DFT results

Formula, Symmetry, Method, Nearest neighbours (Re–Si) [Å], Nearest neighbours (Ti–Si) [Å]
TiReSi, P-62m, r²SCAN, 2.40, 2.62